DFT results

Crystal, Space group, Case, Method, Remark, Result
Cr3Fe5, Cmmm, -2% biaxial strain in the (001) plane, r2SCAN, doubtful, density of states within about 0.2 eV of the Fermi level 0.972 states/eV per atom; spin polarisation near the Fermi level -24.35 %; largest spin moment on one atom 2.233 μB
Ir6NiRu, Cmmm, +2.4% biaxial strain in the (001) plane, PBEsol, "doubtful: the average over energy may be far from the value at the Fermi level itself, and can even change the other way", density of states within about 0.2 eV of the Fermi level 1.141 states/eV per atom
V6GaFe, Pm-3, -, r2SCAN, -, density of states within about 0.2 eV of the Fermi level 0.840 states/eV per atom
Ti2Zr2O, P4/mmm, -, SCAN, -, density of states within about 0.2 eV of the Fermi level 1.019 states/eV per atom
In4N2AsSb, Pmm2, -, TM, -, density of states within about 0.2 eV of the Fermi level 0.203 states/eV per atom
Cu2NiSn, P4/mmm, -, WC, -, density of states within about 0.2 eV of the Fermi level 0.440 states/eV per atom; mean Fermi velocity 7.063 10⁵ m/s
OsSnPb, Ima2, -, v2-sregTM, -, density of states within about 0.2 eV of the Fermi level 0.868 states/eV per atom
Lu3PdNi2, P4/mmm, +2% biaxial strain in the (100) plane, HSE06, -, "density of states within about 0.2 eV of the Fermi level 0.501 states/eV per atom; energy relative to the unstrained cell 9.186 meV/atom; mean in-plane stress, positive in tension 4.022 GPa"
ordered Ta0.25Nb0.75B, Pm-3m, +0.8% uniaxial strain along [110], SG4, -, "density of states within about 0.2 eV of the Fermi level 0.214 states/eV per atom; energy relative to the unstrained cell 0.839 meV/atom; uniaxial stress, positive in tension 2.892 GPa"
nickel monosilicide (NiSi), Pmmn, +3.38% shear strain between [001] and [010], HSE06, -, density of states within about 0.2 eV of the Fermi level 0.187 states/eV per atom; mean Fermi velocity 8.334 10⁵ m/s
CoNiCu, P3m1, at 8 GPa, rMS-RPBEl, -, density of states within about 0.2 eV of the Fermi level 0.903 states/eV per atom; mean Fermi velocity 3.454 10⁵ m/s; spin polarisation near the Fermi level -65.66 %; largest spin moment on one atom 1.813 μB
YZnAl, P6_3/mmc, -, MS2, "doubtful: the average over energy may be far from the value at the Fermi level itself, and can even change the other way", density of states within about 0.2 eV of the Fermi level 0.560 states/eV per atom
TiSnTaS6, R3, +0.8% biaxial strain in the (0001) plane, r2SCAN, -, density of states within about 0.2 eV of the Fermi level 0.201 states/eV per atom
NiPtBi3, P2_1/m, "+1.5% uniaxial strain along [001], other dimensions held", LDA, -, density of states within about 0.2 eV of the Fermi level 0.502 states/eV per atom
zirconium tritelluride (ZrTe3), P4/mmm, -, revTPSS, doubtful, density of states within about 0.2 eV of the Fermi level 0.933 states/eV per atom; mean Fermi velocity 4.429 10⁵ m/s
CoPtCu5, Cm, +2% biaxial strain in the (001) plane, LDA, -, density of states within about 0.2 eV of the Fermi level 0.749 states/eV per atom; spin polarisation near the Fermi level -55.58 %; largest spin moment on one atom 1.491 μB
YMn2B2, I4/mmm, -, r2SCAN, -, density of states within about 0.2 eV of the Fermi level 0.415 states/eV per atom; spin polarisation near the Fermi level -17.66 %; largest spin moment on one atom 2.236 μB
Ti3Co3NiPtAl2, Cm, -, r2SCAN, -, density of states within about 0.2 eV of the Fermi level 0.600 states/eV per atom; spin polarisation near the Fermi level 18.06 %; largest spin moment on one atom 1.516 μB
In4Bi, P-3m1, -, PBEsol, -, density of states within about 0.2 eV of the Fermi level 0.420 states/eV per atom
MnTa3B4, Pmm2, on the lattice of TiTa3B4, PBEsol, -, density of states within about 0.2 eV of the Fermi level 0.338 states/eV per atom; spin polarisation near the Fermi level 21.48 %; largest spin moment on one atom 2.151 μB
Hf2Co6C, Fm-3m, -, vdW-DF-cx, -, density of states within about 0.2 eV of the Fermi level 0.748 states/eV per atom; spin polarisation near the Fermi level -7.79 %; largest spin moment on one atom 0.247 μB
ordered ScTe0.5S0.5, R3m, -1% biaxial strain in the (10-10) plane, r2SCAN, "doubtful: the k-mesh, or the interpolation on it, may be too coarse", density of states within about 0.2 eV of the Fermi level 0.208 states/eV per atom; mean Fermi velocity 2.738 10⁵ m/s
LaBi, P4/mmm, -, PBEsol+D3, -, density of states within about 0.2 eV of the Fermi level 0.466 states/eV per atom
2H-niobium diselenide, -, -, MS-B86bl, -, density of states within about 0.2 eV of the Fermi level 0.911 states/eV per atom